LDA predicts that a neutral Si vacancy (VSi) (site 3 of 5) in SnSi5C6 (P3m1) (48-atom supercell) has a total spin magnetic moment of the cell of 0.000 Bohr magnetons and a highest spin magnetic moment among all atomic sites of 0.000 Bohr magnetons. PBEsol predicts that F at the O position (FO) in ilmenite LiNbO3 (1 out of 24) has a total spin magnetic moment of the cell of 1 Bohr magnetons and a highest spin magnetic moment among all atomic sites of 0.175 Bohr magnetons.